Simulation summary

MoSi2-type Ti₂Pd, sodium dopant on a titanium site, 1 in 18; BEEF-vdW; N(E) within ~0.4 eV of EF 0.943 states/eV per atom
Cu₂GeTe₃ (space group Cc), neutral hydrogen at an interstitial site, 36-atom cell; PBEsol; N(E) within ~0.4 eV of EF 0.278 states/eV per atom